1. K2ZnMgF6 [No. 225]: DFT-HSE06 electron effective mass 0.52 m₀
2. PdLi2F3Cl [No. 38]: HISS electron effective mass 0.93 m₀
3. ZrSi2C3 [No. 44]: DFT-PBEsol (remark: doubtful: the gap is so narrow that the bands may be inverted) electron effective mass 0.32 m₀
4. Ag4C2S3O3 [No. 6]: DFT-r2SCAN electron effective mass 0.80 m₀
5. At2Cl [C2]: optB86b-vdW electron effective mass 0.64 m₀
6. Cd2Na4S2TeSe [No. 8]: PBEsol+D3(BJ) electron effective mass 0.12 m₀
7. Cu2InAlTeSe3 [P1]: WC (remark: doubtful: the gap is so narrow that the bands may be inverted) electron effective mass 0.04 m₀
8. BiBa6Sb2Br3 [No. 12]: DFT-PBEsol (remark: doubtful) electron effective mass 0.38 m₀
9. Al2SiS [No. 122]: DFT-r2SCAN electron effective mass 0.34 m₀
10. RhCsSe2 [No. 160]: TASK electron effective mass 0.51 m₀
11. NbYO4 [No. 12]: DFT-PBEsol electron effective mass 1.21 m₀
12. HgBeMg2Te4 [No. 111]: SCAN+rVV10 (remark: doubtful) electron effective mass 0.13 m₀
13. PbHg2ZnTe4 [R3m]: DFT-PBEsol electron effective mass 0.07 m₀
14. Hg3Zn3SeTe5 [No. 25]: r²SCAN+D4 electron effective mass 0.04 m₀
15. Zr4S5Se3 [Pm]: OFR2 electron effective mass 0.72 m₀
16. K2AcLaO4 [P2/m]: SOGGA electron effective mass 0.47 m₀
17. AgRbH3 [No. 139]: DFT-r2SCAN electron effective mass 0.50 m₀
18. MgAs4 [No. 14]: DFT-r2SCAN electron effective mass 0.32 m₀
19. SbAs3O4F4 [No. 1]: rVV10 electron effective mass 1.15 m₀
20. Ga4AlSb5 [I-4]: mTASK electron effective mass 0.06 m₀
21. AgNa2PO4 [No. 121]: DFT-PBEsol electron effective mass 0.46 m₀
22. CoCaAgH6 [No. 216]: DFT (LDA) electron effective mass 0.68 m₀
23. Bi2S2Se [No. 166]: HSE06+D3(BJ) electron effective mass 0.19 m₀
24. KLiZnTe2 [I-4m2]: N12-SX electron effective mass 0.19 m₀